Computed values

KSbO2 (C2/c) by DFT-r2SCAN -> average distance between K and its 6 nearest neighbours 2.856 Å
CsKBi2O5 (P1) by DFT-PBEsol -> average distance between K and its 6 nearest neighbours 2.951 Å